When Sc5Ru4Au (space group P4/mmm) is calculated with r2SCAN, the DOS at EF with SOC is 0.50 per eV per atom. When ThMgSi2 (space group I41/amd) is calculated with r2SCAN, the principal EFG component Vzz at the Th site is -6.58 ×10²¹ V/m², the thorium electric field gradient (EFG) asymmetry parameter is 0.96, the abs(CQ) for Th is 495 MHz, the highest Th NQR frequency is 132 MHz, the principal EFG component Vzz at the Mg site is 0.28 ×10²¹ V/m² and the magnesium electric field gradient (EFG) asymmetry parameter is 0.29. When TaFeRh2 (space group P4/mmm) is calculated with r2SCAN, the principal EFG component Vzz at the Rh site is 4.94 ×10²¹ V/m² and the rhodium electric field gradient (EFG) asymmetry parameter is 0.95. When CaMgAg2Al2 (space group P-3m1) is calculated with r2SCAN, the Drude plasma frequency is 5.92 eV, the r.m.s. Fermi speed is 8.48 ×10⁵ m/s, the ρλ is 12.6 ×10⁻¹⁶ Ω m², the minimum plasma frequency is 3.88 eV, the maximum plasma energy ħω_p is 6.71 eV and the resistivity–mean free path product along the best axis is 10.3 ×10⁻¹⁶ Ω m². When cesium graphite (space group P6/mmm) is calculated with r2SCAN, the ε1 at 633 nm is -0.85 and the ε2 at 633 nm is 0.57. We ran r2SCAN+rVV10 on NbHTeS (space group R3m) and found that its electron effective mass is 0.75 m₀. We ran r2SCAN+rVV10 on TaOI2Cl (space group C2/m) and found that its formation energy is -1.53 eV/atom. When magnesium manganite (space group Imma) is calculated with r2SCAN+U, the me* along b is 1.0 m₀, the electron mass parallel to the a-axis is 1.4 m₀ and the effective electron mass in the c direction is 3.2 m₀. When CsIrO4 (space group C2/c) is calculated with r2SCAN, the electron density-of-states effective mass is 16 m₀, the NC (300 K) is 1.7e+21 cm^-3, the ΔE to next CB is 0.00 eV, the effective hole mass is 2.2 m₀, the mh* (DOS) is 11 m₀ and the effective density of states for holes at T = 300 K is 9.3e+20 cm^-3. When LaMgSi (space group I4/mmm) is calculated with r2SCAN, the number of interstitial electrons per formula unit is 0.09. When SrAgGaAl2 (space group Imm2) is calculated with r2SCAN, the lightness in the CIE L*a*b* color space is 77, the CIELAB a* is -1, the CIE b* is -4 and the CIELAB chroma C* is 4. When Rb2CdSiTe4 (space group I-42m) is calculated with HSE06, the computed bandgap energy is 1.87 eV. When ErTiSi (space group P4/nmm) is calculated with r2SCAN, the Drude plasma frequency is 2.85 eV, the r.m.s. Fermi speed is 3.94 ×10⁵ m/s, the ρλ is 24.6 ×10⁻¹⁶ Ω m², the minimum plasma frequency is 1.75 eV, the maximum plasma energy ħω_p is 3.26 eV and the resistivity–mean free path product along the best axis is 19.0 ×10⁻¹⁶ Ω m². When CsCdCmSe3 (space group Cmcm) is calculated with r2SCAN+rVV10, the V/N is 31.9 Å³ per atom. When Li3Ni4FeO8 (space group P-1) is calculated with r2SCAN+U, the μ0M is 0.41 T. When Ba3Cu2Zn2P4 (space group P-3m1) is calculated with r2SCAN, the elastic stiffness constant C11 is 122 GPa, the elastic stiffness constant C12 is 28.0 GPa, the elastic stiffness constant C13 is 39.2 GPa, the elastic stiffness constant C33 is 119 GPa, the elastic stiffness constant C44 is 37.9 GPa and the elastic stiffness constant C14 is -4.4 GPa.